DFT results

Within LAK on r2SCAN geometries, an In atom (bonded to 5 O at 2.05 to 2.22 Å) in amorphous In-Zn oxide (In:Zn = 2:1) (defect-free, quenched sample 8) (remark: such values missed their lab check, which had only other elements; a learned potential made the glass) is found to have a ¹¹⁵In quadrupolar coupling constant C_Q of 254 MHz.
An In atom (neighbours O at 2.12, 2.18, 2.29, 2.31 and 2.63 Å; H at 1.72 Å; nearest metal In at 3.38 Å; 1.72 Å from the defect) at interstitial H (charge -1; as H on metal; nearest metals In at 1.7 Å, In at 3.1 Å, In at 3.1 Å, In at 3.2 Å and In at 3.5 Å) in In$_2$O$_3$ in the amorphous phase was studied in LAK on r2SCAN geometries (remark: such values missed their lab check, which had only other elements; a learned potential made the glass; usually not the lowest form at this charge; includes a lasting rearrangement of the glass), where its ¹¹⁵In quadrupolar coupling constant C_Q equals -473 MHz and its EFG asymmetry parameter η equals 0.48.